Calculated properties

rhombohedral AuCl₂Rb (space group R3̄m, no. 166)
functional: r2SCAN+rVV10 shifted to the HSE06 gap
direct absorption onset at α = 1 μm⁻¹: 5.57 eV
theoretical blueshift of the absorption onset from the bandgap: 0.58 eV
direct absorption onset at α = 10 μm⁻¹: 6.12 eV
direct optical absorption coefficient α at λ = 589 nm: 0.00 per μm
maximum theoretical PV efficiency for a 0.5-micrometer-thick absorber (direct absorption only): 0.0 %